GGA-PBEsol run on Br6Ca2Pb, Pb_{Ca}⁰ in a sheet, 27-site supercell finished: conduction band minimum below the vacuum level = 3.5 eV
HSE06 run on HfTa3Si2 (Fmm2), (110) surface, 8.8 Å film finished: calculated E_gap = 0.0 eV
r²SCAN run on orthorhombic Ca4MgSTe4 (Immm) finished: enthalpy of formation = -1.8 eV atom⁻¹
HISS run on Cd2ZnSSe2 (Cmc21), (110) surface, 18.6 Å film finished: calculated minimum direct band gap = 2.097 eV
r²SCAN run on monoclinic AgAu7In2Sn2 (C2/m), Ge_{Sn}, 1 out of 4 (remark: doubtful: it includes the strain energy of another functional's geometry) finished: ΔE_sub = 0.6 eV
HSE06 run on KLi2As (Pmmn), Zn substituting for Li, 1 in 32 (remark: doubtful: it includes the strain energy of another functional's geometry) finished: ΔE_sub = 1.4 eV
r²SCAN+D3(BJ) run on In2Ga2Se3Te (Pm) finished: cell parameter a = 6.854 Å, cell length b = 3.943 Å, lattice constant c = 8.752 Å, volumetric mass density = 5.332 g/cm³, mean distance to the closest neighbouring atom = 2.529 Å, lattice parameter β (conventional cell) = 105.0 deg
r²SCAN+D3(BJ) run on monoclinic SbScSe3 (Cm) finished: G_VRH = 23.42 GPa, E_Hill = 58.28 GPa, Poisson's ratio (Voigt–Reuss–Hill average) = 0.244
DD-r²SCANH run on CsRbV2N4 (F-43m) finished: calculated E_gap = 1.0 eV
LDA run on MgO6Sn4Zn, free-standing 2D crystal (remark: doubtful) finished: IP = 5.0 eV
GGA-PBEsol run on Bi3InSe6 (Cm), Hf substituting for Bi (site 1 of 3), 1 in 9 (remark: doubtful: the moment doesn't fit the electron count, so bands are partly filled on this k-mesh) finished: net spin magnetization integrated over the cell = 0.856 Bohr magnetons, highest spin magnetic moment among all atomic sites = 0.189 Bohr magnetons
r²SCAN run on scheelite-type YVO4 (I41/a), W substituting for V, 1 in 4 finished: net spin magnetization integrated over the cell = 1 Bohr magnetons, highest spin magnetic moment among all atomic sites = 0.372 Bohr magnetons
r²SCAN run on Cu3AsSSe3 (Cm), Bi substituting for As, 1 in 4 finished: cell parameter a = 7.802 Å, cell length b = 7.824 Å, lattice constant c = 6.751 Å, average of the 4 shortest interatomic distances from the doping site = 2.686 Å, volume change per atom = 2.485 %
r²SCAN+D3(BJ) run on cubic Cl6Rb2Re (111) (Fm-3m), slab thickness = 17.2 Å (remark: not the ground state) finished: highest spin magnetic moment among all atomic sites = 2.055 Bohr magnetons
SCAN+rVV10 run on CaRhSn2, thin (001)-oriented layer, t ≈ 15 Å, outermost Sn atoms replaced with Pb finished: DOS within ~0.2 eV of EF = 0.458 states/eV per atom
r²SCAN run on Fe4ZnGa (C2/m), (110) surface, 14.0 Å film finished: magnetization M = 1.7 μ_B/atom
MACE-MPA-0 (machine-learned potential) run on trigonal O15SbSr5Ta3 (P3m1) (remark: doubtful: the cell and its end members may not have kept one structure) finished: mixing energy relative to Sr5Ta4O15 and Sr5Sb4O15 in the P-3m1 structure = 1.055 meV/atom
HSE03 run on tetragonal Ge2NiTi (100) (P4/nmm), slab thickness = 5.5 Å finished: DOS within ~0.2 eV of EF = 0.554 states/eV per atom
GGA-PBEsol run on Heusler Co2MnSn finished: magnetization M = 1.3 μ_B/atom; vs experiment: saturation moment per atom 1.27 μB
TM run on monoclinic C5OZr6 (C2/m), V_{Zr}⁰ (site 1 of 2), 36-site supercell finished: DOS within ~0.4 eV of EF = 0.214 states/eV per atom
GGA-PBEsol run on rutile-type ruthenium oxide, Br_{O}, 1 out of 16 finished: DOS within ~0.4 eV of EF = 0.648 states/eV per atom
GGA-PBEsol run on hexagonal InMg2Ru (P63/mmc) finished: bulk modulus K = 86 GPa
SG4 run on triclinic Pb7S5Se2 (100) (P-1), slab thickness = 8.2 Å finished: conduction band minimum below the vacuum level = 3.5 eV
r²SCAN+SOC run on trigonal C4MoSi2Ta (P3m1), W_{Mo}, 1 out of 4 finished: ΔE_sub = 0.0 eV